First-principles data

Crystal & Symmetry & System & Functional & Remark & Result \\
\hline
Ti$_2$CoPt$_2$CuAl$_2$ & P$\bar{4}$m2, #115 & +4.5% shear strain between [001] and [100] & DFT (LDA) & not the ground state & net magnetic moment 0.16 μB/atom \\
MgLuAg$_2$ & P4/mmm, #123 & - & DFT-HSE06 & - & calculated band gap 0.00 eV \\
TiGe$_2$O$_6$ & P$\bar{3}$1m, #162 & - & DFT-r2SCAN & - & bulk modulus 246 GPa \\
PbGe$_4$Se$_5$ & Immm, #71 & - & DFT-r2SCAN & - & volume 23.8 Å³/atom \\